[r2SCAN+rVV10] tetragonal Sr₄SbP₂ (I4̄2d): imaginary part of the dielectric constant due to interband transitions at 3 eV = 10, imaginary part of the dielectric constant due to interband transitions at 5 eV = 9.1
[r2SCAN+rVV10] rhombohedral ordered SnSe₀.₅S₁.₅ (R3̄m): valence-band separation Ev1 − Ev2 = 0.00 eV